At the r²SCAN with semicore states level, an O atom (bonded to 3 Ga at 1.87 to 1.95 Å) (the 2nd highest in coupling of 3 such) in non-crystalline Ga2O3 (defect-free, quenched sample 1) (remark: such values missed their lab check; a learned potential made the glass) shows a quadrupole coupling C_Q of ¹⁷O of 6.28 MHz. According to r²SCAN-D4//ωB97X-D3(BJ), the formation of the Co(CO)(NO)⁺/PF3⁻ ion pair in electron collisions with free Co(CO)(NO)(PF3) molecules (remark: not checked against measurements) has a thermochemical threshold energy at 0 K of 9.64 eV. According to HSE06 on HSE06+D3(BJ) geometries, an Al atom (bonded to 4 O at 1.72 to 1.79 Å; 5.6 Å into the amorphous Al2O3 from the interface) in a stack of a-Al2O3/ML-MoS2 (remark: one small model of the interface) has an intrinsic-atomic-orbital (IAO) charge of Al (ground state) of 1.38 e. At the r²SCAN level, an In atom (bonded to 4 O; to 5 O without the defect; 3.31 Å from the defect) at an O vacancy holding one H (charge -1; as H on metal; the missing O was bonded to 2 In and 1 Zn; nearest metals Zn at 1.7 Å, In at 1.7 Å, In at 2.3 Å, Zn at 3.2 Å and In at 3.3 Å) in a-InGaZnO4 (low density, 5.53 g/cc) (remark: such values missed their lab check, which had only other elements; a learned potential made the glass; metals trap two of the electrons, and in HSE06 such forms are almost never as stable as charge +1; the sign means little, as η is near 1) shows a quadrupole coupling C_Q of ¹¹⁵In of -236 MHz and a field-gradient asymmetry η of 0.90. At the r²SCAN+rVV10 level, a shorted capacitor of polar (Pca21) ZrO2 (111) between W-ended WN(0001) electrodes (6 cation planes thick, NiAs-type WN strained to fit the film, abrupt single-domain model, polarization counted from cubic fluorite) (remark: this method missed its lab check; includes any change in the interface's bonding) shows a change in the electron barrier on polarization switching (pointing away from the electrode minus toward it) of -0.61 eV, a change in the electron barrier on polarization switching (pointing away from the electrode minus toward it, scaled to a thick film) of -0.46 eV and an effective screening length of -0.064 Å. At the RPBE-D3//r²SCAN+rVV10 level, SiH3(NMe2) adsorbed on bare Si0.5Ge0.5(100), with buckled dimers (p(2×2)) (coverage 0.82 per nm², intact) (remark: the same calculation in r2SCAN+rVV10 missed its lab check; one random arrangement of the alloy; at best metastable, as a reacted form is lower in r2SCAN+rVV10) shows an adsorption energy (negative if bound) of -1.20 eV. According to ωB97M(2)//PBE0-D3(BJ), the gas-phase reaction Al(N(CH3)2)2(MeCp) → Al(N(CH3)2)(CH3N)(MeCp) + CH3 (remark: not checked against measurements) has a reaction enthalpy at 298 K of 352.0 kJ/mol. At the r²SCAN+rVV10//rev-vdW-DF2 level, iPr-dad adsorbed on Ni(111) (iPr-dad: 1,4-diisopropyl-1,4-diazabutadiene) (remark: the same calculation in rev-vdW-DF2 missed its lab check) shows an adsorption energy (negative if bound) of -3.20 eV and a formation energy (against CH4(g), NH3(g) and H2(g)) of 6.20 eV. According to r²SCAN, the C-H pair (C_O–H_i) in ferroelectric orthorhombic hafnium(IV) oxide (charge -3, at a 4-fold site of O, C1 symmetry, atom: the defect's H, with 3 Hf and 5 O as neighbours) has a single-atom (Einstein) wavenumber (stiffest axis, with all other atoms held) of 1506 cm-1, a single-atom (Einstein) wavenumber (middle axis, with all other atoms held) of 1262 cm-1 and a single-atom (Einstein) wavenumber (softest axis, with all other atoms held) of 1040 cm-1. According to PBE0-D3(BJ), gaseous [Al(OSiMe3)3]2 has a shortest Al-O distance (centre to ligand) of 1.687 Å, a longest Al-O distance (centre to ligand) of 1.827 Å, an intrinsic atomic orbital charge on the central Al of 1.38 e, a Bader charge on the central Al of 2.56 e and a distance between the two central atoms of 2.695 Å. At the HSE06 level, a •C≡Si3 center with F added close to the SiO2/4H-SiC{0001} interface of model 3 (0.9 Å into the 4H-SiC from interface 2, the C face, (000-1), of 4H-SiC against SiO2) (remark: one site in one model; shallow levels aren't counted; a lower structure may be missing; a nearby site is lower; a lower state of another sort isn't counted; includes a wider rearrangement of the stack) shows a stable charge with the Fermi level at the VBM of 4H-SiC of 0.00 e and a stable charge with the Fermi level at the CBM of 4H-SiC of -2 e. According to HSE06, Bi adatom defect on a suspended 1T-SnS2 monolayer (remark: depends on the cell's size; not checked against measurements) has a formation energy when neutral (from solid Bi) of 1.73 eV.